Simulation summary

CsNdTe<sub>2</sub> (No. 166), (0001)-oriented surface, half a plane of Cs termination above Te | r²SCAN+rVV10 | outer atoms move out from slab middle (Cs) -0.37 Å
KLaS2 (R-3m), Mg on La's site | r²SCAN+rVV10 with HSE06 band edges | zero phonon line (electron capture at charge 0) 2.50 eV | relaxation energy (electron capture at charge 0) 1.03 eV | mean phonon energy (electron capture at charge 0) 25 meV | lower bound on the Huang Rhys factor (electron capture at charge 0) 42.2 | classical barrier to nonradiative capture (electron capture at charge 0) 0.52 eV | emission peak if radiative (electron capture at charge 0) 1.46 eV
K<sub>5</sub>AgO<sub>2</sub>S (No. 123), N<sub>O</sub> | r²SCAN+rVV10 with HSE06 band edges | zero phonon line (hole capture at charge -1) 2.32 eV | relaxation energy (hole capture at charge -1) 0.58 eV | mean phonon energy (hole capture at charge -1) 42 meV | lower bound on the Huang Rhys factor (hole capture at charge -1) 13.7 | classical barrier to nonradiative capture (hole capture at charge -1) 1.31 eV | emission peak if radiative (hole capture at charge -1) 1.74 eV
SmTl<sub>3</sub> (No. 221), (110)-oriented surface, half a plane of Tl termination above SmTl | r²SCAN | work function 3.78 eV
MgBeTe<sub>2</sub> (No. 122), (101)-oriented surface, half a plane of Te termination above Be, from the bulk band edges | HSE | ionization energy 6.66 eV
m-HfO<sub>2</sub>, Zr<sub>Hf</sub> | PBE0 | transition level above valence band (0/-1) 5.99 eV
Bi(BF4)3 (P63/m), interstitial H, in the growth that favours it most | r²SCAN with HSE06 band edges | formation energy with Fermi level at valence band top (charge +1) -3.68 eV | formation energy with Fermi level at valence band top (charge 0) 1.51 eV | formation energy with Fermi level at valence band top (charge -1) 7.44 eV
AgRhF<sub>6</sub> (No. 2), (10-1)-oriented surface, F termination above 2 F, from the bulk band edges | HSE | electron affinity 7.34 eV